Simulation summary

According to DFT-PBEsol, PtNi3Ge2Si2 (space group Pm, No. 6) (remark: doubtful: it includes the strain energy of another functional's geometry) has an E_f of -0.5 eV atom⁻¹.
At the TPSS level, ordered GaAs0.25Sb0.75 (space group Cm, No. 8) (remark: doubtful: it includes the strain energy of another functional's geometry) shows an E_f of -0.2 eV atom⁻¹.